DFT results

Na$_2$LiRhCl$_6$ (R3), +1.6% strain applied along the [0001] axis by DD-r2SCANH -> computed minimum direct band gap 5.682 eV
Mg$_2$ZnO$_3$ (P$\bar{6}$m2) by GW (G0W0@r2SCAN) -> computed minimum direct band gap 4.650 eV
hafnium orthosilicate (P$\bar{4}$2$_1$m) by DD-PBE0 -> computed minimum direct band gap 5.546 eV
Ti$_2$Si$_3$C$_5$ (P3m1) by DD-r2SCANH -> computed minimum direct band gap 2.032 eV
Ga2B3P5 (Imm2) by DFT-HSE06 -> computed minimum direct band gap 0.906 eV
titanium orthosilicate (I$\bar{4}$), biaxially strained by +3% in the (001) plane by HSE12s -> computed minimum direct band gap 6.211 eV
Na$_2$LiSe$_3$ (Cm) by evGW@r2SCAN -> computed minimum direct band gap 3.255 eV
15R-zinc sulphide (R3m), -4.5% strain applied along the [1$\bar{1}$00] axis by MS0 -> computed minimum direct band gap 2.675 eV [experimental value: unstrained ZnS (sphalerite, F-43m): band gap 3.6 eV]
MgZnPb$_2$Br$_8$ (C2/m) by B1WC -> computed minimum direct band gap 4.040 eV
Hf3SnO8 (P-43m) by DD-r2SCANH -> computed minimum direct band gap 6.508 eV
CuAu-ordered Ga$_{0.5}$Al$_{0.5}$N, pressurized to 12 GPa by GLLB-SC -> computed minimum direct band gap 5.061 eV
arsenic sulfoiodide (P3m1), using the SbSI cell parameters by DFT (LDA) -> computed minimum direct band gap 1.538 eV
diindium pentatelluride(I) by DD-RSH-CAM -> computed minimum direct band gap 1.562 eV
SrCu$_2$Te$_2$ (I4/mmm) by DFT-HSE06 -> computed minimum direct band gap 1.225 eV
Si$_2$C$_3$ (C2/m) by LC-ωPBE -> computed minimum direct band gap 7.769 eV
ScCa2BiO6 (R3), +3.38% shear strain between [0001] and [11-20] by M06-SX -> computed minimum direct band gap 4.554 eV
CdSb-type zinc monoarsenide, -2.4% strain applied along the [010] axis by DFT-HSE06 -> computed minimum direct band gap 1.394 eV
LaTlS$_2$ (R$\bar{3}$m) by DFT-PBEsol -> computed minimum direct band gap 2.368 eV
In$_3$PSb$_2$ (Pmm2) by CAM-B3LYP (remark: doubtful) -> computed minimum direct band gap 2.245 eV
O (Cmcm) by HSE06+D3 -> computed minimum direct band gap 2.275 eV
K$_2$TeCl$_4$ (I4/mmm) by DFT-PBEsol -> computed minimum direct band gap 2.042 eV
ScInO$_3$ (R$\bar{3}$) by PBEsol0 -> computed minimum direct band gap 5.715 eV
wurtzite-derived Zn$_3$MoN$_4$ by PBEsol+U -> computed minimum direct band gap 2.643 eV
γ-InSe (R3m) by r2SCANh -> computed minimum direct band gap 1.246 eV [experimental value: smallest direct gap 1.35 eV (rhombohedral)]